Calculated properties

transition-state theory on rev-vdW-DF2//r2SCAN+rVV10 predicts that bis(ethylcyclopentadienyl)ruthenium adsorbed on a full inhibitor layer of aniline (bound by aniline → aniline*; 3.3 per nm²) on a-HfO2 (F coverage: 6.7 nm⁻²) (1.19 nm² surface unit cell, gas-phase pressure of 10 Pa) (remark: not checked against measurements; one patch of a glass that a learned potential made; the slab has a lower form; with estimated vibrations) has a log10 of the equilibrium fractional coverage by the intact molecule, ignoring reactions (250 °C) of -8.0.